DFT results

PET-OMat-S (machine-learned potential) predicts that a neutral Be vacancy (V_Be) (site 2 of 2) in BeCdZn₂S₄ [Cm, No. 8] (32-atom cell, from the pure elements) has an E_form of 3.13 eV.
r²SCAN+SOC gives V₃Mo₈ [C2/m, No. 12] a ΔH_f of -0.11 eV per atom.
AM05 predicts that a Co-for-Pd substitution (Co_Pd) (12-fold site) in Pd₅InSb [P4/mmm, No. 123] (1 in 20) (remark: doubtful: it includes the strain energy of another functional's geometry) has a ΔE_sub of 1.65 eV.
SCAN+rVV10 predicts that I substituting for Te (next to 1 Ag and 2 In) in AgIn5Te8 [P-42m] (1 in 16) (remark: doubtful: it includes the strain energy of another functional's geometry) has a ΔE_sub of 0.11 eV.
HSE12s gives the (100) surface of MnAg₃S₄ [I-42m, No. 121] (8.4 Å film) a net magnetic moment μ of 0.25 μB per atom.
HISS gives a W-for-Ti substitution (W_Ti) (7-fold site) in Ti₂PdNiSi₄ [Pm, No. 6] (1 in 8) a D(E) averaged from about 0.4 eV below to about 0.4 eV above E_F of 0.294 states/eV per atom.
PBEsol predicts that the (010) surface of Pb₄SnS₃Se₂ [Cm, No. 8] (4.2 Å film) has a surface formation energy of 0.25 J m-2.
PBEsol gives the (100) surface of Sc2In3 [P4/m] (3.5 Å film) (remark: doubtful) a D(E) averaged from about 0.2 eV below to about 0.2 eV above E_F of 1.135 states/eV per atom.
r²SCAN+SOC gives a neutral Ta vacancy (V_Ta) (14-fold site) in a sheet of Ta₂Se (54-atom cell, Se-rich) (remark: doubtful: it includes the strain energy of another functional's geometry) an E_form of 2.42 eV.
PET-OMat-S (machine-learned potential) gives a neutral Fe-on-Rh antisite in Fe2RhAu [P4/mmm] (32-atom cell, from the pure elements) an E_form of 0.43 eV.
PET-OMat-S (machine-learned potential) gives neutral antisite Sb on the As sublattice (Sb_As) (next to 4 Al) in InAl₃As₃Sb [P3m1, No. 156] (32-atom cell, from the pure elements) an E_form of 0.63 eV.
PBEsol gives the (10-10) surface of CsNiI₃ [P6₃/mmc, No. 194] (13.7 Å film) (remark: not the ground state) an electron affinity (EA) of 3.94 eV.